{"formula": "(Ca, Hf) co-doped layered hexagonal AlN with 16.7% Ca and 16.7% Hf on the cation sites, layers held flat", "case": "epitaxially strained to the (0001) plane of the wurtzite phase at +3% biaxial strain, single Al32Ca8Hf8N48 SQS", "xc": "DFT-LDA", "remark": "not checked against measurements", "lattice constant a [Å]": 3.376, "lattice constant c [Å]": 4.428}
{"formula": "cubic GaSb (gallium antimonide)", "sg": "F-43m, cubic", "case": "hydrostatic pressure fixed at 8 GPa", "xc": "RPBE", "a [Å]": 5.995, "experiment": "GaSb (F-43m) at ambient pressure: a = 6.095 Å (298 K)"}